DFT results

MACE-MPA-0 (machine-learned potential) predicts that Mg2SnSiO6 (R3) has a B_0 of 191 GPa. PET-MAD-S 1.6 (machine-learned potential) predicts that ordered Mg0.5Zn0.5S0.5Se0.25Te0.25 (P1, no. 1) (2 + 2 superlattice) has a B_0 of 55 GPa.